Calculated properties

At the r²SCAN level, an In atom (bonded to 5 O; to 6 O without the defect; 3.65 Å from the defect) at an O vacancy (charge +2; the missing O was bonded to 1 In and 2 Ga; nearest metals Ga at 1.7 Å, Ga at 2.2 Å, In at 2.3 Å, Zn at 3.1 Å and In at 3.3 Å) in a-In–Ga–Zn–O with cation ratio In:Ga:Zn = 2:1:1 (remark: such values missed their lab check, which had only other elements; a learned potential made the glass; includes a lasting rearrangement of the glass) shows a nuclear quadrupole interaction constant C_Q(¹¹⁵In) of 339 MHz and an electric field gradient asymmetry parameter of 0.59. According to LAK on r2SCAN geometries, an O atom (bonded to 1 In and 3 Zn at 2.00 to 2.08 Å) in amorphous indium zinc oxide with an atomic In:Zn ratio of 1:5 (defect-free, quenched sample 6) (remark: such values missed their lab check; a learned potential made the glass) has a NQCC C_Q for ¹⁷O of -2.25 MHz. At the HSE06 on r2SCAN geometries level, an O atom (bonded to 2 In and 1 Ga; 3.91 Å from the defect) at an O vacancy holding two H (charge +2; as one H on metal and a hydroxyl; the missing O was bonded to 2 In and 2 Ga; nearest metals Ga at 1.9 Å, Ga at 2.4 Å, In at 2.5 Å, In at 3.0 Å and In at 3.4 Å) in a-In–Ga–Zn–O with cation ratio In:Ga:Zn = 2:3:1 (remark: such values missed their lab check; a learned potential made the glass) shows a NQCC C_Q for ¹⁷O of 4.51 MHz. According to rev-vdW-DF2, SiH2I adsorbed on Ta-precovered (17.7 nm⁻²) Si-terminated TaSi2(10-12) (1.53 nm² cell) (remark: a bond is so stretched that an adsorbate may be little more than its pieces; an adsorbed state may be short-lived; the layer has a lower arrangement that the search missed) has a closest Si(ads)–Ta(surf) contact of 2.61 Å, a closest H(ads)–Ta(surf) contact of 1.95 Å, an intramolecular Si–H bond length of the adsorbed species of 1.86 Å and an intramolecular Si–I bond length of the adsorbed species of 2.51 Å.